When cubic K₅O₄Rb₃ [P4̄3m] is calculated with evGW0 from PBE, the minimum direct band gap (evGW0) is 3.49 eV.